Computed values

crystal & case & theory & remark & result \\
\hline
SH-treated Ga dangling bond (N3 back-bonded) near the SiO$_2$/Al$_{0.25}$Ga$_{0.75}$N interface on the polar faces & interface 1: metal-face Al$_{0.25}$Ga$_{0.75}$N(0001)/SiO$_2$, 0.6 Å into Al$_{0.25}$Ga$_{0.75}$N & DFT-r2SCAN & one site in one model; a lower structure may be missing; the passivant also bonds to other atoms; the passivant doesn't stay bonded at the defect; the defect moves or rebonds away from this site; a nearby site is lower; a lower state of another sort isn't counted; its depth differs with its charge; the same calculation in HSE06 missed its lab check & +1/0 CTL relative to the Al$_{0.25}$Ga$_{0.75}$N VBM 0.85 eV \\
•N≡Si2Ga dangling bond with an added F, near the interface of Si$_3$N$_4$ on polar-face Al$_{0.25}$Ga$_{0.75}$N & interface 1, a-Si$_3$N$_4$ on the metal face of Al$_{0.25}$Ga$_{0.75}$N(0001), 1.4 Å into the Si$_3$N$_4$ & DFT-r2SCAN & one site in one model; a lower structure may be missing; the passivant doesn't stay bonded at the defect; the defect moves or rebonds away from this site; the same calculation in HSE06 missed its lab check & -1/-2 CTL relative to the Al$_{0.25}$Ga$_{0.75}$N VBM 2.23 eV \\